Simulation summary

- Mn2NiZn3 [#123]: BLYP DOS near EF (about ±0.2 eV) 0.636 states/eV per atom, spin polarization P close to the Fermi level -43.32 %, highest spin moment of any atom 2.814 μB